Q: What does r²SCAN+rVV10//rev-vdW-DF2 give for the reaction Ru(MeCp)2* → Ru(MeCp)* + (MeCp)* on Ru(0001) precovered with 10.1 H per nm² (1.59 nm² cell) (remark: the same calculation in rev-vdW-DF2 missed its lab check on clean surfaces' barriers; the search may have missed a lower arrangement of the layer; the clean surface was searched harder than the layer; DFT didn't follow the whole path; the clean surface's value is doubtful)?
A: The energy of the transition state less that on the clean surface, both relative to the gas is 0.42 eV.

Q: What does r²SCAN+rVV10//rev-vdW-DF2 give for the reaction Al(N(CH3)2)3* → Al(N(CH3)2)2* + N(CH3)2* on Al-terminated θ-CuAl2(001) precovered with 2.2 hfac per nm² (1.83 nm² cell, hfac: hexafluoroacetylacetonate) (remark: the same calculation in rev-vdW-DF2 missed its lab check on clean surfaces' barriers; the layer has a lower arrangement that the search missed; the surface itself rearranges; the layer rearranges into a higher form than its reference, and a lower one may exist; the search may have missed a lower arrangement of the layer; it binds differently on the clean surface)?
A: The energy of the transition state less that on the clean surface, both relative to the gas is 1.75 eV.